an O vacancy near the interface of amorphous Al2O3 on SnO(001), 1.5 Å into the amorphous Al2O3 from interface 2, at a site bonded to 3 Al / HSE06+D3(BJ) (remark: one site in one model; one charge is only metastable; this method missed its lab check) / vertical level above valence band of SnO (charge +1 to 0) 0.58 eV / relaxation energy after the vertical transition (charge +1 to 0) 1.02 eV / mass-weighted displacement ΔQ between the charge states (+1/0) 3.3 amu^½ Å